With MACE-MPA-0 (machine-learned potential), we obtain for TaMo8 (No. 139) (at 4.5 GPa) a mean atomic volume of 15.7 Å³/atom.